DFT results

Compound & Space group & Case & Theory & Remark & Result \\
\hline
a-SiO$_2$ (4.1 OH/nm²) & - & reaction O-H* + O-Nb(OEt)4* → (O)2Nb(OEt)3* + EtOH (later ligand exchange; following O-H* + Nb(OEt)5 → O-Nb(OEt)4* + EtOH; the grafted Nb is bonded to one O and one OH of the surface), 1.45 nm² supercell & rev-vdW-DF2//r²SCAN+rVV10 & r2SCAN+rVV10 missed its lab check on barriers; one patch of a glass that a learned potential made & activation energy E$_a$ 0.31 eV; reverse barrier from the adsorbed products 0.86 eV; maximum rise in energy from any state to a later one on the full reaction and desorption profile 1.32 eV \\
zinc-blende GeSi & F-43m & Cd on Si's site, ordered model, charge -2 & HSE06 hybrid DFT & - & isotropic on-site force constant of Cd 9.2 eV/Å² \\